Computed values

When YPd5Au2 in #123 is calculated with r2SCAN, the centroid of the occupied gold d states is -3.99 eV.